Calculated properties

Q: What does PBE give for Au₃In₂Sn₃ (space group Pm, #6) ((010) biaxial strain, ε = -2.4%)?
A: The length of lattice vector a is 6.666 angstrom, the unit-cell parameter b is 4.119 angstrom, the c is 7.429 angstrom, the calculated density is 9.840 g/cc, the nearest-neighbor distance averaged over all atoms is 2.860 angstrom and the shortest Sn–neighbor distance in the first coordination shell is 2.801 angstrom.